DFT results

With DFT-r2SCAN, we obtain for VCr₄Ir₅ [P4/mmm, #123] a V 3d electron count per atom (filled states) of 3.9, a centre of gravity of the occupied V 3d states with respect to the Fermi energy of -2.17 eV, a Cr 3d electron count per atom (filled states) of 5.0, a centre of gravity of the occupied Cr 3d states with respect to the Fermi energy of -2.02 eV, an Ir 5d electron count per atom (filled states) of 7.9 and a centre of gravity of the occupied Ir 5d states with respect to the Fermi energy of -3.28 eV.
Calculations on LiSc₂Mg₅ [I4/mmm, #139] with DFT-r2SCAN yield a bandwidth of hyperbolic dispersion of 0.00 eV and an average imaginary part of the interband relative permittivity (800–2500 nm) of 28.
Calculations on RbHI₃ [C2/m, #12] with r2SCAN+rVV10 yield a ΔE_f of -0.64 eV/atom.
With DFT-r2SCAN, we obtain for SrNi₂Zn₃ [Cmcm, #63] (remark: metallic, and in good metals electrons carry most of the heat) a Pugh's ductility index (B/G) of 2.71, a compressional wave velocity of 4.32 km s⁻¹, a transverse sound velocity of 2.15 km s⁻¹, an average speed of sound of 2.41 km s⁻¹, a Debye temperature (Θ_D) of 280 K and a lower limit of lattice thermal conductivity of 0.73 W/m-K.
With DFT-r2SCAN, we obtain for Ti₈CuSn₂ [C2/m, #12] a minimum Ti–Cu interatomic distance of 2.59 angstrom, a smallest titanium–titanium separation d_min of 2.69 angstrom and a minimum Ti–Sn interatomic distance of 2.85 angstrom.
With DFT-r2SCAN, we obtain for Sc4Ga6Al7 [Im-3m] a bulk modulus B_0 of 88 GPa.
With r2SCAN+U, we obtain for NiTi₃V₂(PO₄)₆ [R3, #146] a C15 of -1.7 GPa.
With DFT-r2SCAN, we obtain for Ta₄WRh [P4/mmm, #123] a bulk resistivity times mean free path along the axis where the product is largest of 19.6 ×10⁻¹⁶ Ω m².